Computed values

r²SCAN run on Sc3HfPd4 (No. 166) finished: V/N = 18.1 Å^3/atom
r²SCAN run on Hf2NiPdCu2Al2 (No. 115) finished: free-carrier plasma energy without interband screening = 3.89 eV, unscreened plasma energy (minimum over polarisation directions) = 3.80 eV, lowest plasmon frequency = 15.75 eV, LSPR quality factor −ε′/ε″ (λ = 633 nm) = 0.16, solar absorptivity of the opaque material = 48 %, T_lum (film thickness 10 nm) = 38 %
r²SCAN run on V2Rh9Cu (P4/mmm) finished: V/N = 13.4 Å^3/atom
r²SCAN run on CoNi2Ir (P2/m) finished: average atomic basin volume of cobalt from Bader analysis = 10.1 Å³, average atomic basin volume of nickel from Bader analysis = 10.5 Å³, average atomic basin volume of iridium from Bader analysis = 15.8 Å³
r2SCAN+rVV10 run on La4ZnTe3 (No. 65) finished: La–Zn nearest-neighbor distance = 3.12 angstrom, La–Te nearest-neighbor distance = 3.21 angstrom
r2SCAN+U+rVV10 run on TlSnVBr6 (P312) finished: critical temperature for antiferromagnetic order = 247 K, magnetic transition temperature from mean-field theory (MFT) = 501 K, θCW = 501 K, spin-wave bandwidth = 194 meV
r2SCAN+rVV10 run on C5H4CuN3O (No. 62) finished: E_hull = 247 meV atom⁻¹, cohesive energy (E_coh) = 5.03 eV/atom, crystal density = 2.11 g/cm³
r2SCAN+rVV10 run on Sr2YAgSe4 (P2/m) finished: E_hull = 77 meV atom⁻¹, cohesive energy (E_coh) = 4.62 eV/atom, crystal density = 5.31 g/cm³
r²SCAN run on Y2IrCu3Ge4 (No. 115) finished: σ_abs/V for a small spherical nanoparticle in water at λ = 400–700 nm = 17 μm²/μm³, σ_abs/V for a small spherical nanoparticle in water at λ = 700–1350 nm = 5.9 μm²/μm³
r2SCAN + spin-orbit coupling run on C16H21ClNRu (No. 2) finished: valence-band spin splitting = 0.00 meV, valence-band spin-splitting strength αv = 0.00 eV Å, conduction-electron spin splitting = 0.00 meV, conduction-band spin-splitting coefficient α = 0.00 eV Å
r²SCAN run on RbMo2PoO8 (C2/c) finished: ΔHf = -1.88 eV/atom
r2SCAN+U run on CuRh3O6 (No. 65) finished: electric field gradient (EFG) Vzz at copper nuclei = -12.1 ×10²¹ V/m², asymmetry parameter of the electric field gradient at Cu = 0.01, abs(CQ) for Cu = 64.5 MHz, highest Cu NQR frequency = 32.3 MHz
r2SCAN shifted to the HSE06 gap run on MgPdPt2O6 (No. 65) finished: long-wavelength limit of the optical refractive index n∞ = 2.70, high-frequency dielectric constant = 7.30, index of refraction n for 589 nm light = 2.94, Δn(λ → ∞) = 0.136, optical birefringence at 589 nm = 0.288, energy at which direct absorption first reaches 1 per micrometre = 2.44 eV
r²SCAN run on TaNb2Ga2 (P4/mbm) finished: intensity reflection coefficient at 450 nm = 46 %, intensity reflection coefficient at 550 nm = 48 %, intensity reflection coefficient at 633 nm = 50 %, intensity reflection coefficient at 650 nm = 51 %
HSE06 run on RbHg2UCl6 (No. 164) finished: calculated smallest direct gap = 2.41 eV
HSE06 run on KAt (No. 225) finished: calculated smallest direct gap = 3.94 eV, calculated band gap with SOC = 3.00 eV, calculated lowest direct bandgap including spin-orbit interaction = 3.00 eV
r2SCAN+rVV10 run on C15H12O4 (P21) finished: mh* along b = 4.3 mₑ, mh at 2° to [001] = 5.7 mₑ
r2SCAN+rVV10 run on BaAgVTe3 (P21/m) finished: density of electronic states at εF = 0.34 per eV per atom
HSE06 run on Cs3Ac2NpSe6 (No. 12) finished: calculated smallest direct gap = 2.34 eV
r²SCAN run on NiAu5In4 (No. 12) finished: imaginary part of the interband dielectric function at 0.5 eV = 112, imaginary part of the interband dielectric function at 0.75 eV = 70, imaginary part of the interband dielectric function at 1 eV = 40, imaginary part of the interband dielectric function at 1.25 eV = 29, imaginary part of the interband dielectric function at 1.5 eV = 23, imaginary part of the interband dielectric function at 2 eV = 16
r²SCAN run on SrCu3Si (No. 129) finished: free-carrier plasma energy without interband screening = 5.29 eV, unscreened plasma energy (minimum over polarisation directions) = 4.72 eV, lowest plasmon frequency = 12.00 eV, LSPR quality factor −ε′/ε″ (λ = 633 nm) = 0.40, solar absorptivity of the opaque material = 39 %, T_lum (film thickness 10 nm) = 32 %
r²SCAN run on EuMnOTe2 (No. 12) finished: density of electronic states at εF = 0.87 per eV per atom
r²SCAN run on Mg2Zn15Al2 (No. 166) finished: V/N = 15.5 Å^3/atom
r²SCAN run on TiCrAl (No. 38) finished: average atomic basin volume of titanium from Bader analysis = 12.8 Å³, average atomic basin volume of chromium from Bader analysis = 17.6 Å³, average atomic basin volume of aluminum from Bader analysis = 16.4 Å³